Calculated properties

According to LDA, ZrNiZn3 (#11) has a density of states within about 0.2 eV of the Fermi level of 0.587 states/eV per atom.

According to AM05, SrLaNiO4 (I4mm) has a density of states within about 0.2 eV of the Fermi level of 0.195 states/eV per atom, a spin polarisation near the Fermi level of -2.46 % and a largest spin moment on one atom of 0.156 μB.

According to r2SCAN+SOC, Nb2Cu (#140) has a density of states within about 0.2 eV of the Fermi level of 0.815 states/eV per atom.

According to r2SCAN, the (100) facet of LaPdNiSb2 (#129) (film 9.1 angstroms in thickness) has a density of states within about 0.2 eV of the Fermi level of 0.550 states/eV per atom.

According to HSE06, the (001) facet of Sc3MnC3 (#63) (film 4.7 angstroms in thickness) has a density of states within about 0.2 eV of the Fermi level of 0.551 states/eV per atom.

According to r2SCAN, CrRh3 (#221) has a density of states within about 0.2 eV of the Fermi level of 0.980 states/eV per atom, a mean Fermi velocity of 5.115 10⁵ m/s, a spin polarisation near the Fermi level of 23.31 % and a largest spin moment on one atom of 2.804 μB.

At the rMS-RPBEl level, C40 vanadium disilicide (#181) shows a density of states within about 0.2 eV of the Fermi level of 0.558 states/eV per atom.

According to r2SCAN, the (11-20) surface of Pt2PdSi4 (R-3m) (9.6 Å film) has a density of states within about 0.2 eV of the Fermi level of 0.271 states/eV per atom.

According to LDA, the (010) facet of TiNi5 (#65) (film 5.3 angstroms in thickness) has a density of states within about 0.2 eV of the Fermi level of 1.231 states/eV per atom.

According to HSE06, Au2Sb (#194) has a density of states within about 0.2 eV of the Fermi level of 0.271 states/eV per atom.

At the optB86b-vdW level, YScAu2Ga2 (P-3m1) shows a density of states within about 0.2 eV of the Fermi level of 0.425 states/eV per atom.

According to PBEsol, the (10-10) facet of Y2Zn6Ge3 (#189) (film 6.5 angstroms in thickness) has a density of states within about 0.2 eV of the Fermi level of 0.444 states/eV per atom.